Simulation summary

At the MS-B86bl level, Pd(Ir) in LiSr3IrO6 (space group R-3c) (1-in-4 replacement) shows a N(E) within ~0.4 eV of EF of 0.253 states/eV per atom, a spin polarization ratio near the Fermi energy of -79.00 %, a total spin magnetic moment of the cell of 7 μB and a maximum local spin moment of 1.300 μB. At the DFT-r2SCAN level, Mo(Cr) (4-fold site) in MgCr5Se8 (space group I-4m2) (1-in-10 replacement) (remark: doubtful: the cells may differ in a second way, such as a distortion that only some of them made, so their differences needn't come from the stated change) shows a N(E) within ~0.4 eV of EF of 0.242 states/eV per atom. According to DFT-PBEsol, ordered HfTe1.5Se2.5 (space group Pm) has a N(E) within ~0.4 eV of EF of 0.222 states/eV per atom, a VRH shear modulus G of 29.21 GPa, a polycrystalline Young's modulus (Hill) of 67.09 GPa, an ω_max(Γ) of the simulation cell of 207.0 cm⁻¹, an enthalpy of mixing ΔH_mix from the P4/mcc end members HfTe4 and HfSe4 of 0.622 meV per atom and an isotropic Poisson ratio (VRH) of 0.148. According to DFT-r2SCAN, Mn(Al) (q = 0) in V3Mn2Al2 (space group R-3m) (simulation box of 28 atoms) (remark: doubtful) has a N(E) within ~0.4 eV of EF of 0.618 states/eV per atom and a maximum local spin moment of 3.337 μB. At the DFT-r2SCAN level, ordered V2Al0.5Ga0.5 (space group Cmmm) shows a N(E) within ~0.4 eV of EF of 0.875 states/eV per atom and an enthalpy of mixing ΔH_mix from the I4/mmm end members V2Ga and V2Al of 5.711 meV per atom. At the DFT-r2SCAN level, Ti2MnSe4S2 (space group C2/m) shows a N(E) within ~0.4 eV of EF of 0.242 states/eV per atom, a spin polarization ratio near the Fermi energy of 30.37 % and a maximum local spin moment of 3.179 μB. According to r2SCAN+rVV10, Ni5O8 (space group R-3m) has a N(E) within ~0.4 eV of EF of 0.326 states/eV per atom, a spin polarization ratio near the Fermi energy of 9.11 % and a maximum local spin moment of 1.702 μB. According to TM, Mo3B2 (space group P4/mbm) has a N(E) within ~0.4 eV of EF of 0.517 states/eV per atom. At the r2SCAN+D3(BJ) level, a neutral Ta vacancy in Ta2ReS5Se (space group Cm) (36-atom cell) shows a N(E) within ~0.4 eV of EF of 0.429 states/eV per atom. At the DFT (LDA) level, Ca(In) (q = 0) in CaInGe (space group P6_3/mmc) (simulation box of 36 atoms) shows a N(E) within ~0.4 eV of EF of 0.212 states/eV per atom. According to r2SCAN+D3(BJ)-ATM, Mo6PtGa (space group Pm-3) has a N(E) within ~0.4 eV of EF of 0.649 states/eV per atom. According to WC, a neutral In vacancy in a sheet of InSb2Te4 (28-atom cell) has a N(E) within ~0.4 eV of EF of 0.292 states/eV per atom. At the DFT-r2SCAN level, v(Ga) (q = 0) in MnRh3Ga2 (space group P-3m1) (simulation box of 36 atoms) shows a N(E) within ~0.4 eV of EF of 0.428 states/eV per atom, a spin polarization ratio near the Fermi energy of 36.36 %, a total spin magnetic moment of the cell of 27.34 μB and a maximum local spin moment of 3.896 μB. At the optB88-vdW level, v(Rh) (q = 0) (11-fold site) in ScRh6As4 (space group P-6m2) (simulation box of 33 atoms) shows a N(E) within ~0.4 eV of EF of 0.532 states/eV per atom. At the DFT-HSE06 level, a neutral Sn-on-Cu antisite (next to 1 Au, 2 Cu and 5 Sn) in AuCu6Sn5 (space group Pm) (24-atom cell) shows a N(E) within ~0.4 eV of EF of 0.283 states/eV per atom. According to DFT-PBEsol, Mo(Zr) (next to 3 N) in Zr3CN (space group R3m) (1-in-21 replacement) has a N(E) within ~0.4 eV of EF of 0.547 states/eV per atom. At the SCAN level, Bi substituting for Ru in Ru2Al3 (space group I4/mmm) (1 in 10) (remark: doubtful: the average over energy may be far from the value at the Fermi level itself, and can even change the other way) shows a N(E) within ~0.4 eV of EF of 0.282 states/eV per atom. At the DFT-r2SCAN level, Sr3YPt8 (space group Cm) shows a N(E) within ~0.4 eV of EF of 0.574 states/eV per atom. At the r2SCAN+D3(BJ)+SOC level, Zr(Ti) in Cu3Au-type TiIr3 (1-in-8 replacement) shows a N(E) within ~0.4 eV of EF of 0.677 states/eV per atom. At the r2SCAN+SOC level, Hf6PtSn (space group Pm-3) shows a N(E) within ~0.4 eV of EF of 0.885 states/eV per atom. According to DFT-HSE06, Ir(Zr) (q = 0) (15-fold site) in Zr10IrSb5 (space group C2) (simulation box of 32 atoms) has a N(E) within ~0.4 eV of EF of 0.555 states/eV per atom. According to optB88-vdW, Pd(i) (q = 0) in LuPd2Si2 (space group I4/mmm) (simulation box of 25 atoms) has a N(E) within ~0.4 eV of EF of 0.446 states/eV per atom. According to DFT-HSE06, Se substituting for Te (6-fold site) in Nb3Te4 (space group P63/m) (1 in 16) has a N(E) within ~0.4 eV of EF of 0.287 states/eV per atom. At the DFT-HSE06 level, Zr2Si (dizirconium silicide) (space group I4/mcm) shows a N(E) within ~0.4 eV of EF of 0.381 states/eV per atom.